First-principles data

Ac2O3 (Ia-3) by hybrid DFT (HSE06) → calculated smallest direct gap 4.10 eV
B7 F12 Hf2 N7 Rb4 (P-3) by DFT (r2SCAN) → average volume per atom 15.4 Å³/atom
Al2 As1 O8 Sb1 (P2) by r2SCAN+rVV10 → average volume per atom 9.3 Å³/atom
Li1 Nb1 S1 Se1 (Pnma) by r2SCAN+rVV10 → modulus of rigidity (G) 59 GPa, Young's modulus (Y) 142 GPa